Calculated properties

Crystal; Space group; Functional; Result
ScTiP2; I41/amd; PBEsol; intrinsic resistivity at 300 K 31.7 μΩ cm
orthorhombic CaLaNiCu; No. 38; PBEsol; "DOS within ~0.2 eV of EF 0.742 states/eV per atom; mean Fermi speed 3.501 10⁵ m/s"
orthorhombic YRu2P2; No. 69; PBEsol; volume 15.3 Å³/atom
orthorhombic TaV3Nb2Ru2; No. 69; PBEsol; "polycrystalline longitudinal sound velocity 5.950 km s⁻¹; aggregate shear-wave velocity VS 3.079 km s⁻¹; Debye temperature from elastic constants 419.1 K"